Simulation summary

HSE gives a neutral Ga vacancy in LaNiGa (P63/mmc) (24-atom cell) a near-Fermi-level density of states (DOS, window half-width ≈ 0.4 eV) of 0.739 states/eV per atom.
N12 gives a silver-on-indium substitution (Ag_In) in Rh3In3Ga (R-3m) (16.7% Ag) a near-Fermi-level density of states (DOS, window half-width ≈ 0.4 eV) of 0.473 states/eV per atom.
r²SCAN gives V6IrAu (Pm-3) a near-Fermi-level density of states (DOS, window half-width ≈ 0.4 eV) of 1.016 states/eV per atom.
r²SCAN predicts that LaFeSi2 (P21/m) has a near-Fermi-level density of states (DOS, window half-width ≈ 0.4 eV) of 0.527 states/eV per atom.
HSE predicts that Mo4AlGeC2 (Amm2) has a near-Fermi-level density of states (DOS, window half-width ≈ 0.4 eV) of 0.458 states/eV per atom.
GGA-PBEsol gives a silicon-on-antimony substitution (Si_Sb) in GaAlSb2 (C222) (1 in 16) a near-Fermi-level density of states (DOS, window half-width ≈ 0.4 eV) of 0.358 states/eV per atom.
GGA-PBEsol gives Fe6AlSn (P4/mmm) a near-Fermi-level density of states (DOS, window half-width ≈ 0.4 eV) of 0.919 states/eV per atom, a spin polarization around the Fermi energy of -29.46 % and a highest spin magnetic moment among all atomic sites of 2.595 μ_B.
r²SCAN gives FeNi2B2 (C2/m) a near-Fermi-level density of states (DOS, window half-width ≈ 0.4 eV) of 0.447 states/eV per atom, a spin polarization around the Fermi energy of -30.95 % and a highest spin magnetic moment among all atomic sites of 2.228 μ_B.
r²SCAN predicts that a lutetium-on-yttrium substitution (Lu_Y) in CrB-type YSi (1 in 16) has a near-Fermi-level density of states (DOS, window half-width ≈ 0.4 eV) of 0.485 states/eV per atom.
BEEF-vdW gives Hg substituting for Ga in YCoGa (P31m) (1 in 9) (remark: doubtful: the cells may differ in a second way, such as a distortion that only some of them made, so their differences needn't come from the stated change) a near-Fermi-level density of states (DOS, window half-width ≈ 0.4 eV) of 0.844 states/eV per atom.
HISS gives a titanium-on-tantalum substitution (Ti_Ta) in TaW7 (P-4m2) (1 in 4) a near-Fermi-level density of states (DOS, window half-width ≈ 0.4 eV) of 0.437 states/eV per atom.
HSE predicts that a zinc-on-aluminum substitution (Zn_Al) in CoGa4Al (I4/mcm) (1 in 4) has a near-Fermi-level density of states (DOS, window half-width ≈ 0.4 eV) of 0.334 states/eV per atom.
GGA-PBEsol predicts that an aluminum-on-iridium substitution (Al_Ir) in IrMoO5 (Amm2) (1 in 4) (remark: doubtful) has a near-Fermi-level density of states (DOS, window half-width ≈ 0.4 eV) of 0.323 states/eV per atom.
MS-PBEl gives AuCu2AlS4 (I-42m) a near-Fermi-level density of states (DOS, window half-width ≈ 0.4 eV) of 0.598 states/eV per atom.
GGA-PBEsol predicts that a copper-on-palladium substitution (Cu_Pd) (12-fold site) in Pd5InGe (P4/mmm) (1 in 20) has a near-Fermi-level density of states (DOS, window half-width ≈ 0.4 eV) of 0.312 states/eV per atom.
HSE predicts that a ruthenium-on-silicon substitution (Ru_Si) in fluorite-type NiSi2 (1 in 16) has a near-Fermi-level density of states (DOS, window half-width ≈ 0.4 eV) of 0.273 states/eV per atom.
r²SCAN+D3(BJ) gives a nitrogen-on-carbon substitution (N_C) (site 3 of 4) in ZrTi5C6 (P4/mmm) (1 in 24) a near-Fermi-level density of states (DOS, window half-width ≈ 0.4 eV) of 0.144 states/eV per atom.
optB88-vdW predicts that a neutral platinum monovacancy (V_Pt) in Mg3Y3IrPt2 (P31m) (27-atom cell) has a near-Fermi-level density of states (DOS, window half-width ≈ 0.4 eV) of 0.709 states/eV per atom.
GGA-PBEsol gives In substituting for Pd (site 2 of 2) in D022 VPd3 (I4/mmm) (1 in 24) a near-Fermi-level density of states (DOS, window half-width ≈ 0.4 eV) of 0.853 states/eV per atom, a spin polarization around the Fermi energy of 30.36 % and a highest spin magnetic moment among all atomic sites of 0.682 μ_B.
MGGAC gives a neutral gallium antisite on the aluminum site (Ga_Al) (9-fold site) in Ca2GaAl2 (C2/m) (30-atom cell) a near-Fermi-level density of states (DOS, window half-width ≈ 0.4 eV) of 0.373 states/eV per atom.
SCAN gives SnGe4Si (Pm) a near-Fermi-level density of states (DOS, window half-width ≈ 0.4 eV) of 0.052 states/eV per atom.
HSE predicts that a neutral gallium antisite on the zinc site (Ga_Zn) (4-fold site) in YZn2Ga2 (P4/nmm) (30-atom cell) has a near-Fermi-level density of states (DOS, window half-width ≈ 0.4 eV) of 0.199 states/eV per atom.
r²SCAN predicts that a neutral niobium monovacancy (V_Nb) (site 4 of 4) in Ta4Nb4AsP7 (Cm) (32-atom cell) has a near-Fermi-level density of states (DOS, window half-width ≈ 0.4 eV) of 0.350 states/eV per atom.
vdW-DF-C09 gives LaPdAlGaGe (C2) a near-Fermi-level density of states (DOS, window half-width ≈ 0.4 eV) of 0.279 states/eV per atom.